First-principles data

Compound  System  Method  Remark  Enthalpy at 298 K relative to the separated reactants [kJ/mol]
reactant complex of the gas-phase reaction Al(CH3CH(CH3)O)(CH3)2 + cyclo[CH2SiH2CH2SiH2] → Al(CH2SiH2CH2SiH2CH3)(CH3CH(CH3)O)(CH3)  singlet; second reactant: a molecular model of a carbosilane ring of two Si; surface modeled: a low-k organosilicate  PW6B95-D3(BJ)//ωB97X-D3(BJ)  not checked against measurements  -34.5
post-reaction complex of the ligand exchange RhCl(CO)₂ + SiH₂I₂ → RhI(CO)₂ + SiH₂ClI in the gas phase  singlet  r2SCAN-D4//ωB97X-D3(BJ)  not checked against measurements  -135.5
encounter complex in the gas-phase protolytic reaction of Ga(CH₃)₃ with CH₃OH yielding Ga(CH₃O)(CH₃)₂ and CH₄  singlet  r2SCAN-D4//ωB97X-D3(BJ)  not checked against measurements  -53.0
product complex of the gas-phase ligand exchange TaCl5 + Al(N(CH3)2)3 → Ta(N(CH3)2)Cl4 + Al(N(CH3)2)2Cl  singlet  PW6B95-D3(BJ)//ωB97X-D3(BJ)  not checked against measurements  -224.4